Q: What does HISS give for AuSn₂(001) surface in C2/c, no. 15 (8.6-Å-thick slab)?
A: The calculated band gap is 0.00 eV.
In the lab, bulk AuSn2 (Pbca) shows a band gap of 0 eV (a metal, no gap).

Q: What does r2SCAN meta-GGA give for WRu₂Pt in Cmcm, no. 63?
A: The volume is 14.3 Å³/atom.